Calculated properties

Calculations on breakdown of HCOOH already adsorbed on copper (111) into HCO* and OH* with rev-vdW-DF2 yield a carbon-oxygen distance in the activated complex (bond being broken) of 1.84 Å, an abs(ν_imag) at the TS, rigid slab of 269 cm-1, a transition-state net Bader charge of the adsorbate of -0.72 e and a ZPE correction to E_a,fwd of -0.09 eV.
With rev-vdW-DF2, we obtain for the splitting of cyclo[C(CH2CH3)(O)CHCHCHCH] into an ethylcyclopentadienyl ligand and atomic oxygen (all adsorbed) on the (111) face of rhodium a carbon-oxygen distance in the activated complex (bond being broken) of 1.93 Å, an abs(ν_imag) at the TS, rigid slab of 340 cm-1, a transition-state net Bader charge of the adsorbate of -0.66 e and a ZPE correction to E_a,fwd of -0.04 eV.
With rev-vdW-DF2, we obtain for the reaction CO* → C* + O* on Si-terminated CoSi2(111) precovered with 16.1 Si per nm² (lateral cell area: 1.12 nm²) a carbon-oxygen distance in the activated complex (bond being broken) of 2.02 Å, an abs(ν_imag) at the TS, rigid slab of 394 cm-1, a transition-state net Bader charge of the adsorbate of -3.27 e and a ZPE correction to E_a,fwd of -0.04 eV.
With rev-vdW-DF2, we obtain for decomposition of surface-bound CH3OH to CH3* and OH* on Ru/Si-terminated CsCl-type RuSi (110) a carbon-oxygen distance in the activated complex (bond being broken) of 2.30 Å, an abs(ν_imag) at the TS, rigid slab of 222 cm-1, a transition-state net Bader charge of the adsorbate of -0.58 e and a ZPE correction to E_a,fwd of -0.19 eV.
Calculations on dissociation of adsorbed CO into C* and O* on Ir(111) with rev-vdW-DF2 yield a carbon-oxygen distance in the activated complex (bond being broken) of 1.82 Å, an abs(ν_imag) at the TS, rigid slab of 471 cm-1, a transition-state net Bader charge of the adsorbate of -0.90 e and a ZPE correction to E_a,fwd of -0.08 eV.
Calculations on the reaction CH3C(CH2)C(CH2)(CH3)O* → dmbd* + O* on Ru(10-11) (dmbd: 2,3-dimethylbutadiene) with rev-vdW-DF2 yield a carbon-oxygen distance in the activated complex (bond being broken) of 1.99 Å, an abs(ν_imag) at the TS, rigid slab of 352 cm-1, a transition-state net Bader charge of the adsorbate of -1.09 e and a ZPE correction to E_a,fwd of -0.06 eV.
Calculations on HCOOH* dissociation into HCO* and OH* on Cl-precovered Mo(110) (5.3 Cl/nm²) (lateral cell area: 1.12 nm²) with rev-vdW-DF2 (remark: the layer rearranges into a higher form than its reference, and a lower one may exist) yield a carbon-oxygen distance in the activated complex (bond being broken) of 1.90 Å, an abs(ν_imag) at the TS, rigid slab of 360 cm-1, a transition-state net Bader charge of the adsorbate of -1.17 e and a ZPE correction to E_a,fwd of -0.07 eV.
Calculations on CH3C(O)CC(CH3)O(ads) → CH3CCC(CH3)O(ads) + O(ads) on NiAl(110) with mixed Al/Ni termination with rev-vdW-DF2 yield a carbon-oxygen distance in the activated complex (bond being broken) of 1.81 Å, an abs(ν_imag) at the TS, rigid slab of 381 cm-1, a transition-state net Bader charge of the adsorbate of -2.32 e and a ZPE correction to E_a,fwd of -0.09 eV.
With rev-vdW-DF2, we obtain for CH3CO(ads) → CH3C(ads) + O(ads) on CoAl(110) with mixed Al/Co termination a carbon-oxygen distance in the activated complex (bond being broken) of 1.72 Å, an abs(ν_imag) at the TS, rigid slab of 442 cm-1, a transition-state net Bader charge of the adsorbate of -1.49 e and a ZPE correction to E_a,fwd of -0.05 eV.
Calculations on CH3C(O)CHCCH2(ads) → CH3CCHCCH2(ads) + O(ads) on Al3Sc(111) with mixed Al/Sc termination with rev-vdW-DF2 yield a carbon-oxygen distance in the activated complex (bond being broken) of 1.85 Å, an abs(ν_imag) at the TS, rigid slab of 407 cm-1, a transition-state net Bader charge of the adsorbate of -3.09 e and a ZPE correction to E_a,fwd of -0.02 eV.
With rev-vdW-DF2, we obtain for CHOH* → CH* + OH* on the Mo/N-terminated β-Mo2N(001) surface (remark: the saddle has no imaginary mode on a rigid slab) a carbon-oxygen distance in the activated complex (bond being broken) of 1.57 Å, a transition-state net Bader charge of the adsorbate of -0.83 e and a ZPE correction to E_a,fwd of -0.05 eV.
Calculations on the elementary step CH3O* + * → CH3* + O* on tetragonal WSi2(112) with Si termination with rev-vdW-DF2 (remark: the surface itself rearranges) yield a carbon-oxygen distance in the activated complex (bond being broken) of 2.25 Å, an abs(ν_imag) at the TS, rigid slab of 277 cm-1, a transition-state net Bader charge of the adsorbate of -1.38 e and a ZPE correction to E_a,fwd of -0.16 eV.